cubic YPo(100) with a cubic zirconium nitride (100) overlayer by r2SCAN+rVV10 → W_sep 1.07 J/m², d_min (film–substrate) 2.56 Å, contact potential across the interface -1.27 eV
cubic gadolinium oxide (110) with a cubic lead selenide (110) overlayer by r2SCAN+rVV10 → W_sep 0.79 J/m², d_min (film–substrate) 2.25 Å, potential step due to the interface dipole 1.20 eV
lanthanum(111) on CuAl2-type ditantalum silicide (112) by r2SCAN+rVV10 → W_sep 2.87 J/m², adhesion energy Wad (capped at twice the metal's surface energy) 1.70 J/m², Young–Dupré contact angle 0 °, interlayer distance at the interface 2.18 Å
rhombohedral antimony telluride (0001) with a cubic lanthanum aluminate (110) overlayer by r2SCAN+rVV10 → W_sep 0.37 J/m², d_min (film–substrate) 3.18 Å, potential step due to the interface dipole -0.03 eV
Fm-3m YSb(100) on P42/mnm MoO2(001) by r2SCAN+rVV10 → W_sep 1.21 J/m², d_min (film–substrate) 2.20 Å, contact potential across the interface -0.44 eV
tetragonal Ba₄Sb₂O(001) with an orthorhombic V₆Si₅(010) overlayer by r2SCAN+rVV10 (remark: this method failed a lab check: work of separation) → W_sep 0.94 J/m²
tetragonal PZT 50/50 (110) [perovskite (100)] with a bcc lithium(111) overlayer by r2SCAN+rVV10 (remark: this method failed a lab check: work of separation) → W_sep 2.36 J/m²
α-CdP₂(100) with a tetragonal BST50(100) [perovskite (110)] overlayer by r2SCAN+rVV10 → W_sep 0.62 J/m², d_min (film–substrate) 1.59 Å, potential step due to the interface dipole 0.26 eV
Pmc21 ScAlN2(010) [wurtzite (10-10)] on I41/a HfGeO4(001) by r2SCAN+rVV10 → W_sep 1.61 J/m², d_min (film–substrate) 1.93 Å, potential step due to the interface dipole -1.36 eV
tetragonal MnIr(110) with a monoclinic tantalum diantimonide (10-1) overlayer by r2SCAN+rVV10 → W_sep 2.54 J/m², d_min (film–substrate) 2.59 Å, contact potential across the interface -0.03 eV
delafossite PtCoO₂(01-12) with a tetragonal dihafnium silicide (211) overlayer by r2SCAN+rVV10 → W_sep 3.86 J/m², d_min (film–substrate) 1.99 Å, contact potential across the interface -0.75 eV
zinc-blende aluminum antimonide (110) with a cubic scandium dodecaboride (110) overlayer by r2SCAN+rVV10 (remark: this method failed a lab check: work of separation) → W_sep 1.93 J/m²